First-principles data

We ran r2SCAN+rVV10 on Al<sub>2</sub>BaTe<sub>4</sub> (P4/nbm) and found that its 5p orbital population per Ba atom (occupied states) is 6.0, its Ba 5p-band center vs. VBM (occupied states) is -12.88 eV, its 3p orbital population per Al atom (occupied states) is 1.8, its 5s orbital population per Te atom (occupied states) is 1.7, its Te 5s-band center vs. VBM (occupied states) is -10.24 eV and its 5p orbital population per Te atom (occupied states) is 4.7.
We ran r2SCAN meta-GGA on AuPdYCa (F-43m) and found that its average net Bader charge per Ca atom is 1.35 e, its average net Bader charge per Y atom is 1.69 e, its average net Bader charge per Pd atom is -1.44 e and its average net Bader charge per Au atom is -1.60 e.
We ran r2SCAN meta-GGA on Sn<sub>2</sub>In<sub>3</sub>Sr<sub>2</sub> (C2/m) and found that its plasma energy is 4.27 eV, its root mean square (RMS) electron velocity on the Fermi surface is 6.75 ×10⁵ m/s, its ρλ is 19.3 ×10⁻¹⁶ Ω m², its smallest intraband plasma frequency is 3.61 eV, its largest intraband plasma frequency is 4.61 eV and its electrical resistivity times electron mean free path (ρ·λ) for transport along the best axis is 16.4 ×10⁻¹⁶ Ω m².
We ran r2SCAN+rVV10 on Bi<sub>3</sub>Nd<sub>5</sub> (P6<sub>3</sub>/mcm) and found that its Re ε<sub>r</sub> at 633 nm wavelength is 4.7 and its dielectric loss factor ε″ at 633 nm wavelength is 12.